DFT results

Calculations on a neutral Rh vacancy in Ir3Rh2 (space group I4/mmm) (25-atom cell, Rh-rich) with MS-B86bl (remark: doubtful: it includes the strain energy of another functional's geometry) yield an E_form of 2.31 eV.
Calculations on a Tl-for-Pb substitution in Pb2TaRuO6 (space group R-3, #148) (1 in 6) with r²SCAN+rVV10 yield a density of states N(E) averaged over approximately EF ± 0.4 eV of 0.267 states/eV per atom, a spin polarization near EF of -93.30 %, a total spin moment ms of the cell of 4 Bohr magnetons and a largest atomic spin magnetic moment of 0.919 Bohr magnetons.
Calculations on the (001) facet of Mg5In2Sn2 (space group C2/m, #12) (12.4 Å film) with HSE06 (remark: doubtful: it includes the strain energy of another functional's geometry) yield a γ_surf of 0.58 J/m^2.
Calculations on Sn substituting for Ga in TiIrZnGa (space group F-43m) (1 in 8) with HSE06 yield a calculated HOMO-LUMO gap of 0.000 eV.
With PBEsol, we obtain for a neutral Cu-site vacancy in Ta4Cu3 (space group P6/mmm, #191) (28-atom cell, Cu-rich) an E_form of 2.28 eV.
Calculations on a neutral interstitial H atom in ordered AlAs0.5Sb0.5 (space group R-3m, #166) (28-atom cell) with LDA yield a density of states N(E) averaged over approximately EF ± 0.4 eV of 0.350 states/eV per atom.
Calculations on a neutral Te-site vacancy (site 1 of 3) in ordered Hg0.8Zn0.2Se0.4Te0.6 (space group Imm2, #44) (30-atom cell) with MS0 yield a calculated widest gap in the density of states around EF of 0.349 eV and a calculated HOMO-LUMO gap of 0.349 eV.
Calculations on the (001) facet of MgRh2Si (space group Cmcm, #63) (7.0 Å film) with PBEsol+DMFT yield a largest long-lived d-shell local moment in the paramagnetic state of 0.048 Bohr magnetons, a highest instantaneous on-site magnetic moment of the d electrons of 1.091 Bohr magnetons and a mass enhancement m*/m of 1.083.